Compound	Space group	Case	Theory	Remark	Result
orthorhombic TaW2MoS8 (tantalum tungsten molybdenum sulfide)	Pmm2, #25	+2.4% uniaxial strain along [100], other dimensions held	PBE+D3(BJ)	-	average nearest-neighbor distance 2.415 Å; shortest W–neighbor distance in the first coordination shell 2.404 Å; maximum first-shell W–neighbour separation r_max 2.426 Å
hexagonal Zr2Fe3Ni intermetallic	P63/mmc, #194	-	PBE	-	largest single-site spin moment (m_max) 1.680 Bohr magnetons
hexagonal Zr2CrN (zirconium chromium nitride)	P63/mmc, #194	-	r2SCAN	-	density of electronic states g(E) within roughly 0.2 eV on either side of the Fermi level 0.494 states/eV per atom; electron spin polarization in an energy window around EF 8.06 %; largest single-site spin moment (m_max) 2.949 Bohr magnetons
trigonal ordered Mg0.25Zn0.75Se	P3m1, #156	-	PBEsol	-	ρ 4.787 g cm⁻³; average nearest-neighbor distance 2.453 Å; unit-cell edge length a 4.027 Å; unit-cell parameter c 13.25 Å; average nearest-neighbor distance at the 4-coordinate Se site 2.473 Å
aphthitalite (NaK3S2O8)	-	at 10 GPa	PBE	doubtful	harmonic average of the effective mass of holes over crystal directions 5.021 mₑ
trigonal MgCd4ZnS6 (magnesium cadmium zinc sulfide)	P3m1, #156	-2.4% biaxial strain in the (10-10) plane	vdW-DF2	-	harmonic average of the effective mass of holes over crystal directions 0.489 mₑ
orthorhombic TiMoSi4 (titanium molybdenum silicide)	Amm2, #38	-	revTPSS	-	density of electronic states g(E) within roughly 0.2 eV on either side of the Fermi level 0.572 states/eV per atom
InAl3O6	R3	-	PBE	without LO-TO splitting	highest phonon wavenumber at q = 0 (without LO–TO splitting) 685 cm^-1